DFT results

[r2SCAN+rVV10] orthorhombic (Pca2_1) Hf0.5Zr0.5O2(001) ferroelectric capacitor with Ti-terminated TiN(111) electrodes at zero bias, 8 cation planes thick, ordered alloy, rock-salt TiN strained to fit the film, abrupt single-domain model, polarization counted from cubic fluorite, with 1/2 F added for each outermost cation at its top interface, polarized away from the top interface, at the interface that the polarization points toward (remark: not checked against measurements; the film reconstructed here): areal density of contacts from the film's O to the electrode's Ti = 22.7 per nm², shortest length of contacts from the film's O to the electrode's Ti = 2.09 Å, mean length of contacts from the film's O to the electrode's Ti = 2.19 Å, areal density of contacts from the film's Hf to the electrode's Ti = 12.6 per nm², shortest length of contacts from the film's Hf to the electrode's Ti = 2.86 Å, mean length of contacts from the film's Hf to the electrode's Ti = 3.26 Å